crystal  case  theory  remark  change in atomic-sphere s occupancy Δn_s (same atom, with the defect minus without)
InGaZnO4 (amorphous, quench rate = 270 K/ps)  In atom (with a share of the trapped electrons; neighbours O at 2.16, 2.22, 2.23 and 2.34 Å; nearest metal Zn at 2.61 Å; 1.88 Å from the defect) at an O vacancy holding one H (charge -1; as H on metal; the missing O was bonded to 2 In and 1 Ga; nearest metals Zn at 1.5 Å, In at 1.9 Å, Zn at 2.1 Å, Zn at 2.6 Å and Ga at 3.0 Å)  r²SCAN  a learned potential made the glass; metals trap two of the electrons, and in HSE06 such forms are almost never as stable as charge +1; includes a lasting rearrangement of the glass  0.13